First-principles data

r2SCAN gives K3Al2(AsO4)3 [Pna21] a K 3p electron count per atom (filled states) of 6.0, a potassium 3p band centre (filled states only, valence band top at zero) of -11.08 eV, an Al 3p electron count per atom (filled states) of 0.7, an aluminum 3p band centre (filled states only, valence band top at zero) of -4.17 eV, an As 4s electron count per atom (filled states) of 0.5 and an arsenic 4s band centre (filled states only, valence band top at zero) of -8.62 eV.

HSE06 gives KLaF4 [Pnma] a calculated minimum direct band gap of 9.41 eV and a calculated band gap with SOC of 9.33 eV.